Computed values

At the r2SCAN meta-GGA level, WVC$_{2}$ (R3m) shows an average volume per atom of 12.1 A^3/atom.